DFT results

Ga₅Al₃As₈ (#160) (ordered, space group R3m, 12% unlike pairs) was studied in DFT (PBEsol), where its total energy with respect to the R3m configuration with 38% unlike-atom pairs equals -1.564 meV atom⁻¹.